DFT results

crystal  space group  method  remark  formation energy [eV/atom]
Ti6CoCu  I4/mmm  r²SCAN-L  doubtful: it includes the strain energy of another functional's geometry  -0.10
LaAlP2O6  R-3m  RPA@r²SCAN  doubtful: it includes the strain energy of another functional's geometry  -2.76